DD-PBE0 + transition-state theory with r²SCAN prefactors run on interstitial H in amorphous In-Ge oxide (In:Ge = 5:1), 155-atom sample no. 6 (remark: a learned potential made the glass; the activation energy is too high, to judge by measurements on In-Ga-Zn oxides) finished: activation energy of the defect's diffusivity at charge +1, 100 to 400 °C = 1.02 eV, log₁₀(D₀ / cm² s⁻¹) for charge state +1, 100–400 °C = -2.0
DD-PBE0 + transition-state theory with r²SCAN prefactors run on interstitial H in amorphous In-Al-Zn oxide (In:Al:Zn = 3:1:2), 154-atom sample no. 4 (remark: a learned potential made the glass; the activation energy is too high, to judge by measurements on In-Ga-Zn oxides) finished: activation energy of the defect's diffusivity at charge +1, 100 to 400 °C = 1.40 eV, log₁₀(D₀ / cm² s⁻¹) for charge state +1, 100–400 °C = -1.8
HISS + transition-state theory with r²SCAN prefactors run on V_O in amorphous In-Zn-O (In:Zn = 5:1 at. ratio), 174-atom sample no. 2 (remark: a learned potential made the glass; not checked against measurements) finished: activation energy of the defect's diffusivity at charge +2, 100 to 400 °C = 1.09 eV, log₁₀(D₀ / cm² s⁻¹) for charge state +2, 100–400 °C = -0.9
DD-PBE0 + transition-state theory with r²SCAN prefactors run on H_int in a-InGaSnZnO, In:Ga:Sn:Zn = 2:1:1:2, mean over samples (remark: a learned potential made the glass; the activation energy is too high, to judge by measurements on In-Ga-Zn oxides) finished: activation energy of the defect's diffusivity at charge +1, 100 to 400 °C = 1.31 eV